DFT results

[DFT (PBEsol)] O2Sn (space group P42/mnm, #136), at the lattice parameters of WO2: lowest optical-branch frequency at the BZ center (negative for an imaginary mode) = -91.06 1/cm
[PET-MAD-S 1.6 (machine-learned potential)] GeSi (space group R3m, #160): lowest optical-branch frequency at the BZ center (negative for an imaginary mode) = 98.74 1/cm
[DFT (r2SCAN)] TaNbC2 (space group P4/mmm): lowest optical-branch frequency at the BZ center (negative for an imaginary mode) = 180.1 1/cm
[SevenNet-0 (machine-learned potential)] GeP8Si5 (space group Pm, #6): lowest optical-branch frequency at the BZ center (negative for an imaginary mode) = -66.27 1/cm
[PBE+D3(BJ)] CO4Si (space group Cmmm, #65): lowest optical-branch frequency at the BZ center (negative for an imaginary mode) = -724.4 1/cm
[DFT (r2SCAN)] NiAs-type CuSn (space group P63/mmc, #194), +1% [0001] uniaxial strain: lowest optical-branch frequency at the BZ center (negative for an imaginary mode) = 107.0 1/cm
[SevenNet-l3i5 (machine-learned potential)] YSbTeSe (space group R3m): lowest optical-branch frequency at the BZ center (negative for an imaginary mode) = 36.61 1/cm
[PET-OMat-S (machine-learned potential)] Si2CGe (space group P3m1), -2.4% uniaxial strain along [0001]: lowest optical-branch frequency at the BZ center (negative for an imaginary mode) = 116.3 1/cm
[MACE-MPA-0 (machine-learned potential)] C2Si2SnTi (space group Imm2, #44): lowest optical-branch frequency at the BZ center (negative for an imaginary mode) = 68.13 1/cm
[SevenNet-0 (machine-learned potential)] LaO2STi (space group P4/mmm, #123): lowest optical-branch frequency at the BZ center (negative for an imaginary mode) = -154.8 1/cm
[MACE-MPA-0 (machine-learned potential)] Al4SSe2Te, 2D sheet: lowest optical-branch frequency at the BZ center (negative for an imaginary mode) = 57.20 1/cm
[DFT (PBEsol)] AgCuIn4 (space group I422, #97), +1% [001] uniaxial strain: lowest optical-branch frequency at the BZ center (negative for an imaginary mode) = 63.05 1/cm
[GFN1-xTB (tight binding)] C3GeSi3Sn (space group P3m1, #156): lowest optical-branch frequency at the BZ center (negative for an imaginary mode) = 47.12 1/cm
[MACE-MPA-0 (machine-learned potential)] GaO2Pb (space group P63/mmc, #194): lowest optical-branch frequency at the BZ center (negative for an imaginary mode) = -102.4 1/cm
[PET-OMat-S (machine-learned potential)] Au6Cr2O8BrCl (space group P4mm) (remark: doubtful: it relaxed to a cell whose proportions differ from the given one's by over 8%): lowest optical-branch frequency at the BZ center (negative for an imaginary mode) = -103.0 1/cm
[GFN1-xTB (tight binding)] wurtzite AlP (space group P63mc, #186), +2% (0001) biaxial strain: lowest optical-branch frequency at the BZ center (negative for an imaginary mode) = 96.07 1/cm
[SevenNet-l3i5+D3(BJ) (machine-learned potential)] trigonal Te (space group P3221, #154), +3.6% [0001] uniaxial strain, lateral dimensions fixed (remark: doubtful: it relaxed to a cell whose proportions differ from the given one's by over 8%): lowest optical-branch frequency at the BZ center (negative for an imaginary mode) = 14.14 1/cm
[PBEsol+D3(BJ)] BiFTe (space group P63mc, #186): lowest optical-branch frequency at the BZ center (negative for an imaginary mode) = 11.37 1/cm
[DFT (PBE)] L10 IrTa: lowest optical-branch frequency at the BZ center (negative for an imaginary mode) = 119.1 1/cm
[MACE-MPA-0 (machine-learned potential)] HgMgSe2 (space group R3m, #160): lowest optical-branch frequency at the BZ center (negative for an imaginary mode) = 36.79 1/cm
[DFT (PBE)] rutile FeF2 (space group P42/mnm), +2.25% shear strain between [110] and [001]: lowest optical-branch frequency at the BZ center (negative for an imaginary mode) = 81.64 1/cm
[MACE-MPA-0 (machine-learned potential)] MoS6Sr2Ti (space group I4/m, #87): lowest optical-branch frequency at the BZ center (negative for an imaginary mode) = -166.6 1/cm
[rigid-ion Morse (force field)] ilmenite-type O3SiZn (space group R-3, #148): lowest optical-branch frequency at the BZ center (negative for an imaginary mode) = 153.5 1/cm
[MACE-MPA-0 (machine-learned potential)] NbO8TiZr2 (space group C2/m, #12): lowest optical-branch frequency at the BZ center (negative for an imaginary mode) = -94.30 1/cm
[PET-MAD-S 1.6 (machine-learned potential)] Mg6S3Se2Te (space group P3m1): lowest optical-branch frequency at the BZ center (negative for an imaginary mode) = 33.39 1/cm
[DFT (PBEsol)] AlHSnSr (space group P3m1, #156): lowest optical-branch frequency at the BZ center (negative for an imaginary mode) = 110.6 1/cm
[SevenNet-l3i5 (machine-learned potential)] Al2In4N3Sb3 (space group Cm, #8): lowest optical-branch frequency at the BZ center (negative for an imaginary mode) = 23.19 1/cm
[DFT (PBEsol)] SnTi2Zn (space group Pmmm, #47), under 6 GPa pressure: lowest optical-branch frequency at the BZ center (negative for an imaginary mode) = 124.1 1/cm
[GFN1-xTB (tight binding)] hcp Ru, -1% (0001) biaxial strain: lowest optical-branch frequency at the BZ center (negative for an imaginary mode) = 159.5 1/cm
[DFT (LDA)] S2Ti (space group P-3m1, #164): lowest optical-branch frequency at the BZ center (negative for an imaginary mode) = 191.3 1/cm
[MACE-MPA-0 (machine-learned potential)] Al6Co7Ti4 (space group Im-3m, #229): lowest optical-branch frequency at the BZ center (negative for an imaginary mode) = 48.62 1/cm
[PET-OMAD-S (machine-learned potential)] tetragonal HfO2, -2% (001) biaxial strain: lowest optical-branch frequency at the BZ center (negative for an imaginary mode) = 111.1 1/cm